Simulation summary

When Sr2Pt3O9 [I23] is calculated with r2SCAN, the logarithmic derivative of the magnetic moment with respect to volume is 0.03 and the bulk modulus −V(∂P/∂V) is 70.4 GPa.
When La4Ga3Ge [Pmm2] is calculated with r2SCAN, the logarithmic derivative of the magnetic moment with respect to volume is 0.55 and the bulk modulus −V(∂P/∂V) is 53.0 GPa.
When Y6O [Pnma] is calculated with r2SCAN, the logarithmic derivative of the magnetic moment with respect to volume is 1.35 and the bulk modulus −V(∂P/∂V) is 52.2 GPa.
We ran r2SCAN on MnFeGe [P-62m] and found that its logarithmic derivative of the magnetic moment with respect to volume is 0.65 and its bulk modulus −V(∂P/∂V) is 144 GPa.
When Y7Ni2Se2 [Imm2] is calculated with r2SCAN, the logarithmic derivative of the magnetic moment with respect to volume is 1.92 and the bulk modulus −V(∂P/∂V) is 63.6 GPa.
When Ti2Ga [Cmcm] is calculated with r2SCAN, the logarithmic derivative of the magnetic moment with respect to volume is 2.72 and the bulk modulus −V(∂P/∂V) is 114 GPa.
When Ti4Co5Cu [P4/mmm] is calculated with r2SCAN, the logarithmic derivative of the magnetic moment with respect to volume is 1.93 and the bulk modulus −V(∂P/∂V) is 163 GPa.
When InTi4Te8 [R-3m] is calculated with r²SCAN+rVV10, the logarithmic derivative of the magnetic moment with respect to volume is 4.37 and the bulk modulus −V(∂P/∂V) is 22.5 GPa.
We ran r2SCAN on TiVRh [Cmmm] and found that its logarithmic derivative of the magnetic moment with respect to volume is 4.33 and its bulk modulus −V(∂P/∂V) is 168 GPa.
We ran r2SCAN on HfNiRu2B [P4/mmm] and found that its logarithmic derivative of the magnetic moment with respect to volume is 1.20 and its bulk modulus −V(∂P/∂V) is 239 GPa.
We ran r2SCAN on MgZr5Co6 [Immm] and found that its logarithmic derivative of the magnetic moment with respect to volume is 1.65 and its bulk modulus −V(∂P/∂V) is 129 GPa.
We ran r2SCAN on Y2FeAl3 [R-3m] and found that its logarithmic derivative of the magnetic moment with respect to volume is 0.73 and its bulk modulus −V(∂P/∂V) is 82.8 GPa.
When BaSr12Ca6 [R-3] is calculated with r2SCAN, the logarithmic derivative of the magnetic moment with respect to volume is 1.85 and the bulk modulus −V(∂P/∂V) is 12.9 GPa.
We ran r2SCAN on Sc5Si2Te [I4/mcm] and found that its logarithmic derivative of the magnetic moment with respect to volume is 0.12 and its bulk modulus −V(∂P/∂V) is 82.2 GPa.
We ran r2SCAN on MgCo3Al2 [P4/mmm] and found that its logarithmic derivative of the magnetic moment with respect to volume is 13.2 and its bulk modulus −V(∂P/∂V) is 117 GPa.
We ran r2SCAN on NbMnPt6 [P4/mmm] and found that its logarithmic derivative of the magnetic moment with respect to volume is 0.18 and its bulk modulus −V(∂P/∂V) is 245 GPa.
When Fe2TaGa [Fm-3m] is calculated with r2SCAN, the logarithmic derivative of the magnetic moment with respect to volume is 2.36 and the bulk modulus −V(∂P/∂V) is 160 GPa.
When Sr2MgPtO6 [R-3] is calculated with r2SCAN, the logarithmic derivative of the magnetic moment with respect to volume is 0.04 and the bulk modulus −V(∂P/∂V) is 139 GPa.
When ordered Zr1.5Ti0.5Bi [Immm] is calculated with r2SCAN, the logarithmic derivative of the magnetic moment with respect to volume is 2.41 and the bulk modulus −V(∂P/∂V) is 101 GPa.
We ran r²SCAN+U on Ni2MnFe3(PO4)6 [R3] and found that its logarithmic derivative of the magnetic moment with respect to volume is 0.54 and its bulk modulus −V(∂P/∂V) is 135 GPa.
We ran r2SCAN on MnFe14Si [Cmmm] and found that its logarithmic derivative of the magnetic moment with respect to volume is 0.79 and its bulk modulus −V(∂P/∂V) is 157 GPa.
We ran r²SCAN+U on Ba3CrSb2O9 [P-3m1] and found that its logarithmic derivative of the magnetic moment with respect to volume is 0.13 and its bulk modulus −V(∂P/∂V) is 150 GPa.
We ran r2SCAN on TiCrC [P-62m] and found that its logarithmic derivative of the magnetic moment with respect to volume is 1.86 and its bulk modulus −V(∂P/∂V) is 253 GPa.
When V2RhPt3 [Pmm2] is calculated with r2SCAN, the logarithmic derivative of the magnetic moment with respect to volume is 4.78 and the bulk modulus −V(∂P/∂V) is 249 GPa.
When CsFe2F6 [C2/m] is calculated with r²SCAN+U, the logarithmic derivative of the magnetic moment with respect to volume is 0.03 and the bulk modulus −V(∂P/∂V) is 52.9 GPa.
When La2As [I4/mmm] is calculated with r²SCAN+rVV10, the logarithmic derivative of the magnetic moment with respect to volume is 1.55 and the bulk modulus −V(∂P/∂V) is 62.9 GPa.
We ran r²SCAN+rVV10 on GaTa4Te4S4 [F-43m] and found that its logarithmic derivative of the magnetic moment with respect to volume is 1.60 and its bulk modulus −V(∂P/∂V) is 63.9 GPa.
When La2Mg4CoPd [Amm2] is calculated with r2SCAN, the logarithmic derivative of the magnetic moment with respect to volume is 1.05 and the bulk modulus −V(∂P/∂V) is 49.9 GPa.
When LaCr2Al20 [Fd-3m] is calculated with r2SCAN, the logarithmic derivative of the magnetic moment with respect to volume is 3.25 and the bulk modulus −V(∂P/∂V) is 89.7 GPa.
When TaFeRh6 [P4/mmm] is calculated with r2SCAN, the logarithmic derivative of the magnetic moment with respect to volume is 0.58 and the bulk modulus −V(∂P/∂V) is 263 GPa.
When AgCu3V4O12 [Im-3] is calculated with r2SCAN, the logarithmic derivative of the magnetic moment with respect to volume is 2.07 and the bulk modulus −V(∂P/∂V) is 241 GPa.
We ran r2SCAN on CaCrNiP2 [I-4m2] and found that its logarithmic derivative of the magnetic moment with respect to volume is 1.30 and its bulk modulus −V(∂P/∂V) is 69.9 GPa.